Formula; Case; Functional; Remark; Result
low-density non-crystalline InGaZnO4 (mass density 5.24 g/cm³); O atom (bonded to 1 In and 2 Ga at 1.85 to 2.18 Å), defect-free, quenched sample 5; r2SCAN; "such values missed their lab check; a learned potential made the glass; the sign means little, as η is near 1"; "NQCC C_Q for ¹⁷O 5.12 MHz; η (EFG) 0.95"
amorphous InZnO_x (In/Zn = 1/1); O atom (bonded to 4 In at 2.07 to 2.36 Å), defect-free, quenched sample 4; LAK on r2SCAN geometries; "such values missed their lab check; a learned potential made the glass"; NQCC C_Q for ¹⁷O 2.77 MHz
a-In–Ga–Zn–O with cation ratio In:Ga:Zn = 4:2:3; "O atom (bonded to 3 In and 1 Zn; 2.55 Å from the defect) at an O vacancy holding two H (charge 0; as two H on metals; the missing O was bonded to 2 In and 2 Ga; nearest metals Ga at 1.7 Å, Ga at 2.2 Å, In at 2.4 Å, In at 2.4 Å and Zn at 3.6 Å)"; HSE06 on r2SCAN geometries; "such values missed their lab check; a learned potential made the glass"; NQCC C_Q for ¹⁷O 2.66 MHz
amorphous In-Ga-Zn oxide (In:Ga:Zn = 2:2:1); "O atom (bonded to 3 In and 1 Zn; 2.64 Å from the defect) at interstitial H (charge -1; as H on metal; nearest metals In at 1.8 Å, In at 2.0 Å, Ga at 2.8 Å, In at 3.1 Å and Zn at 3.2 Å)"; HSE06 on r2SCAN geometries; "such values missed their lab check; a learned potential made the glass; usually not the lowest form at this charge"; NQCC C_Q for ¹⁷O 2.57 MHz
a-In–Ga–Zn–O with cation ratio In:Ga:Zn = 2:1:1; O atom (bonded to 3 In at 2.01 to 2.13 Å), defect-free, quenched sample 7; LAK on r2SCAN geometries; "such values missed their lab check; a learned potential made the glass"; NQCC C_Q for ¹⁷O 4.45 MHz
a-In–Ga–Zn–O with cation ratio In:Ga:Zn = 4:1:1; "O atom (bonded to 3 In and 1 Ga; 3.51 Å from the defect) at an O vacancy (charge +2; the missing O was bonded to 3 In and 1 Zn; nearest metals In at 2.3 Å, In at 2.4 Å, In at 2.4 Å, Zn at 2.7 Å and Ga at 3.6 Å)"; LAK on r2SCAN geometries; "such values missed their lab check; a learned potential made the glass; includes a lasting rearrangement of the glass; the sign means little, as η is near 1"; NQCC C_Q for ¹⁷O -2.09 MHz
amorphous InGaO_x (In/Ga = 1/1); O atom (bonded to 3 In at 2.01 to 2.21 Å), defect-free, quenched sample 4; HSE06 on r2SCAN geometries; "such values missed their lab check; a learned potential made the glass"; NQCC C_Q for ¹⁷O 6.13 MHz
amorphous In-Ga-Zn oxide (In:Ga:Zn = 2:1:2); "O atom (bonded to 1 In, 1 Ga and 2 Zn; 3.92 Å from the defect) at interstitial H (charge -1; as a hydroxyl; nearest metals Zn at 2.6 Å, In at 2.7 Å, In at 2.7 Å, Zn at 2.9 Å and In at 2.9 Å)"; r2SCAN; "such values missed their lab check; a learned potential made the glass; it may ionize in a larger cell; metals trap two of the electrons, and in HSE06 such forms are almost never as stable as charge +1"; "NQCC C_Q for ¹⁷O -2.22 MHz; η (EFG) 0.66"
amorphous In-Ga oxide (In:Ga = 2:1); "O atom (bonded to 4 In; 3.03 Å from the defect) at an O vacancy (charge 0; the missing O was bonded to 3 In and 1 Ga; nearest metals In at 1.7 Å, In at 2.0 Å, Ga at 2.2 Å, In at 2.7 Å and Ga at 3.3 Å)"; r2SCAN; "such values missed their lab check; a learned potential made the glass; includes a lasting rearrangement of the glass"; "NQCC C_Q for ¹⁷O 1.06 MHz; η (EFG) 0.29"